Computed values

an SnS-type monolayer of SnGeS2 (Ge and S above, Sn and S below) (in a form with the polar displacement turned along the zigzag axis, on the polar form's lattice) was studied in GGA-PBEsol (remark: not checked against measurements), where its energy relative to the polar form equals 76.09 meV per 4-atom cell.